Calculated properties

We ran HSE on Ba4GdCo3O12 (Cm) and found that its calculated band gap is 1.77 eV.

When PuK<sub>3</sub>O<sub>4</sub> (Cmmm) is calculated with HSE, the calculated band gap is 3.12 eV.

We ran r2SCAN+rVV10 on C<sub>7</sub>H<sub>7</sub>ClN<sub>4</sub> (P2<sub>1</sub>/c) and found that its calculated band gap is 4.22 eV.

When IrRh<sub>2</sub>MnO<sub>8</sub> (Cmmm) is calculated with HSE, the calculated band gap is 0.00 eV.